First-principles data

wurtzite AlN, aluminum vacancy adjacent to a silicon atom occupying an aluminum lattice site, charge +1, spin 3/2, about C1 symmetry, nucleus: N with 3 Al at 1.87 to 1.89 Å, 3.52 Å from the atom with the most spin, mean of 2 alike | DFT-HSE06 (remark: the ground state is unsure) | isotropic hyperfine parameter A_iso of ¹⁴N 9.13 MHz | dipolar hyperfine coupling T of ¹⁴N (A∥ = A_iso + 2T) 12.4 MHz | ¹⁴N quadrupole coupling constant e²qQ/h 5.50 MHz | quadrupole asymmetry parameter 0.02 | atomic spin population (Voronoi partitioning) 0.826 electrons | N_s↑ − N_s↓ in the atom's PAW sphere 0.020 electrons
wurtzite GaN (P63mc), In on Ga's site next to Mn on Ga's site, charge +1, spin 3/2, about C1 symmetry, nucleus: N with 1 Mn at 1.88 Å and 3 Ga at 1.99 to 2.01 Å, 1.88 Å from the atom with the most spin | PBEsol on HSE06 geometries | isotropic hyperfine parameter A_iso of ¹⁴N -1.28 MHz | dipolar hyperfine coupling T of ¹⁴N (A∥ = A_iso + 2T) -1.16 MHz | ¹⁴N quadrupole coupling constant e²qQ/h 0.77 MHz | atomic spin population (Voronoi partitioning) 0.011 electrons
h-BN (P63/mmc), C on N's site next to O on N's site, at the measured lattice, charge +1, spin 1/2, about Cs symmetry, nucleus: N with 3 B at 1.40 to 1.48 Å, 2.53 Å from the atom with the most spin | PBEsol on HSE06 geometries | isotropic hyperfine parameter A_iso of ¹⁴N 0.63 MHz | dipolar hyperfine coupling T of ¹⁴N (A∥ = A_iso + 2T) 2.71 MHz | ¹⁴N quadrupole coupling constant e²qQ/h -0.57 MHz | atomic spin population (Voronoi partitioning) 0.051 electrons